Calculated properties

transition-state theory on optB88-vdW//r²SCAN+rVV10 gives the reaction O-H* + Hf(NEtMe)4 → O-Hf(NEtMe)3* + HNEtMe (Hf(NEtMe)4 = tetrakis(ethylmethylamido)hafnium) at a full inhibitor layer of (dimethylamino)trimethylsilane (bound by SiMe3(NMe2) + H* → SiC3H9* + C2H7N; 2.8 per nm²), less one molecule per cell, on OH-terminated amorphous SiO2 (4.1 OH nm⁻²) (1.45 nm² cell, gas at 10 Pa) (remark: not checked against measurements; from a constrained structure, not a true saddle; one patch of a glass that a learned potential made; the slab has a lower form; with estimated vibrations) a log10 of the net rate per site in s⁻¹, ignoring competing reactions (150 °C) of 0.2, a log10 of the net rate per site in s⁻¹, ignoring competing reactions (250 °C) of -1.3 and a log10 of the net rate per site in s⁻¹, ignoring competing reactions (350 °C) of -2.4.

transition-state theory on optB88-vdW//r²SCAN+rVV10 gives the reaction AlMe3 → C3H8Al* + H* (by C-H scission; AlMe3 = trimethylaluminium) at a full inhibitor layer of butanethiol (bound by BuSH → C4H9S* + ½ H2; 5.7 per nm²) on pristine Ru(0001) (1.57 nm² cell, gas at 10 Pa) (remark: not checked against measurements; a higher saddle may lie on the way; from a constrained structure, not a true saddle; other bonds change too; the inhibitors move aside, over an unknown barrier; the top may be a constrained point on the way into the layer; with estimated vibrations) a log10 of the net rate per site in s⁻¹, ignoring competing reactions (150 °C) of -27.4, a log10 of the net rate per site in s⁻¹, ignoring competing reactions (250 °C) of -22.4 and a log10 of the net rate per site in s⁻¹, ignoring competing reactions (350 °C) of -19.0.